First-principles data

We ran SCAN on Cu2Al2SeSTe2 [C2] (remark: doubtful: it includes the strain energy of another functional's geometry) and found that its enthalpy of mixing ΔH_mix from the I212121 end members CuAlSTe and CuAlSeTe is -1.862 meV atom⁻¹.